## Bi2 Mg1 Sn1 [R3m]
LDA+SOC results
formation energy: 0.0 eV/atom

## YScGaN3 [P3m1]
PET-MAD-S 1.6 (machine-learned potential) results
formation energy: -1.4 eV/atom

## ordered Hf₀.₅Zr₀.₅C [Imma]
RPBE results
remark: doubtful: it includes the strain energy of another functional's geometry
formation energy: -0.9 eV/atom

## ReTe2 [P-3m1]
LAK results
remark: doubtful: it includes the strain energy of another functional's geometry
formation energy: 0.2 eV/atom